Relaxed structures from a DFT study of the reaction Ru(EtCp)2* → Ru(cyclo[C(CH2CH3)CCHCHCH])(EtCp)* + H* on Ru(10-15) precovered with 5.9 O per nm²

They can include metastable forms and reference structures, such as a clean host or a free molecule. Learned potentials proposed many of the starting structures, and made any amorphous part.

A slab (O10Ru100), relaxed in rev-vdW-DF2 with the first 50 atoms held:
110
Lattice="14.2115 0 0 -6.4626 11.9131 0 0 0 25" pbc="T T F"
Ru 7.378 0.919 6
Ru 6.086 3.301 6
Ru 4.793 5.684 6
Ru 3.501 8.067 6
Ru 2.208 10.449 6
Ru 0.273 0.148 6.134
Ru -1.02 2.53 6.134
Ru -2.312 4.913 6.134
Ru -3.605 7.296 6.134
Ru -4.897 9.678 6.134
Ru 4.793 1.058 6.803
Ru 3.501 3.441 6.803
Ru 2.208 5.824 6.803
Ru 0.916 8.206 6.803
Ru -0.377 10.589 6.803
Ru 11.899 0.287 6.937
Ru 10.607 2.67 6.937
Ru 9.314 5.053 6.937
Ru 8.022 7.435 6.937
Ru 6.729 9.818 6.937
Ru 2.208 1.198 7.607
Ru 0.916 3.581 7.607
Ru -0.377 5.963 7.607
Ru -1.669 8.346 7.607
Ru -2.962 10.729 7.607
Ru 9.314 0.427 7.741
Ru 8.022 2.81 7.741
Ru 6.729 5.192 7.741
Ru 5.437 7.575 7.741
Ru 4.144 9.957 7.741
Ru -0.377 1.338 8.411
Ru -1.669 3.72 8.411
Ru -2.962 6.103 8.411
Ru -4.254 8.485 8.411
Ru -5.547 10.868 8.411
Ru 6.729 0.567 8.544
Ru 5.437 2.949 8.544
Ru 4.144 5.332 8.544
Ru 2.852 7.714 8.544
Ru 1.559 10.097 8.544
Ru 11.25 1.477 9.214
Ru 9.957 3.86 9.214
Ru 8.665 6.242 9.214
Ru 7.372 8.625 9.214
Ru 6.08 11.008 9.214
Ru 4.144 0.706 9.348
Ru 2.852 3.089 9.348
Ru 1.559 5.471 9.348
Ru 0.267 7.854 9.348
Ru -1.026 10.237 9.348
Ru 8.662 1.611 10.005
Ru 7.371 3.993 9.999
Ru 6.086 6.378 10.004
Ru 4.794 8.769 10.03
Ru 3.489 11.145 10.014
Ru 1.58 0.85 10.132
Ru 0.282 3.234 10.133
Ru -1.01 5.619 10.136
Ru -2.305 8.002 10.135
Ru -3.59 10.382 10.139
Ru 6.073 1.772 10.767
Ru 4.795 4.126 10.788
Ru 3.485 6.506 10.809
Ru 2.204 8.917 10.788
Ru 0.925 11.3 10.784
Ru 13.136 0.968 10.945
Ru 11.864 3.334 10.947
Ru 10.588 5.736 10.932
Ru 9.276 8.123 10.935
Ru 7.97 10.501 10.941
Ru 2.172 4.269 11.615
Ru 0.89 6.64 11.605
Ru -0.415 9.017 11.643
Ru -1.698 11.416 11.647
Ru 3.47 1.886 11.663
Ru 9.299 3.539 11.722
Ru 8.026 5.854 11.729
Ru 10.607 1.16 11.82
Ru 6.725 8.216 11.846
Ru 5.442 10.655 11.842
Ru 0.972 2.072 12.355
Ru -0.324 4.453 12.359
Ru -1.619 6.827 12.361
Ru -2.91 9.21 12.368
Ru -4.195 11.595 12.362
Ru 6.693 3.61 12.465
Ru 5.417 6.079 12.469
Ru 7.958 1.258 12.559
Ru 4.216 8.436 12.594
Ru 2.836 10.714 12.675
Ru 11.246 4.561 13.145
Ru 9.948 6.945 13.138
Ru 5.503 1.435 13.21
Ru 12.585 2.195 13.164
Ru 8.69 9.346 13.153
Ru 0.28 10.913 13.222
Ru 7.418 11.732 13.16
Ru 4.22 3.753 13.293
Ru 1.494 8.615 13.305
Ru 2.809 6.172 13.374
O 9.579 0.668 13.504
O 5.829 7.679 13.6
O 4.525 10.177 13.581
O 0.042 1.564 14.044
O -1.288 3.95 14.031
O -2.604 6.306 14.024
O -3.872 8.679 14.04
O -5.131 11.085 14.047
O 3.357 4.737 14.573
O 1.782 7.323 14.567
